Crystal  Symmetry  Case  Theory  Remark  Result
t-ZrO2 (112) slab in vacuum (P42/nmc, 7 cation layers)  -  indexed on a 3.6 × 3.6 × 5.2 Å cell, bare  r²SCAN+rVV10  not checked against measurements  interlayer separation Δz between cation planes 1 and 2 (plane 1 at the surface, two-face average) 1.519 Å; interlayer separation Δz between cation planes 2 and 3 (plane 1 at the surface, two-face average) 1.978 Å; interlayer separation Δz between cation planes 3 and 4 (plane 1 at the surface, two-face average) 1.791 Å
beta-silicon nitride  P6_3/m  interstitial hydrogen (H_i), charge +1, no free-carrier scattering, 1e20 defects/cm³  HSE06 (partly with r²SCAN force constants) + T-matrix and Boltzmann transport  the same calculation in r2SCAN missed its lab check on dopants that give free carriers; the defect's scattering is probably a little low; this method makes the pure crystal's conductivity far too high  mean phonon-defect scattering rate τ⁻¹ at 2 THz from the force-constant perturbation V_K alone 0.071 ns⁻¹; mean phonon-defect scattering rate τ⁻¹ at 3 THz from the force-constant perturbation V_K alone 0.45 ns⁻¹; mean phonon-defect scattering rate τ⁻¹ at 4 THz from the force-constant perturbation V_K alone 1.4 ns⁻¹; mean phonon-defect scattering rate τ⁻¹ at 6 THz from the force-constant perturbation V_K alone 8.8 ns⁻¹; mean phonon-defect scattering rate τ⁻¹ at 8 THz from the force-constant perturbation V_K alone 15 ns⁻¹; mean phonon-defect scattering rate τ⁻¹ at 12 THz from the force-constant perturbation V_K alone 35 ns⁻¹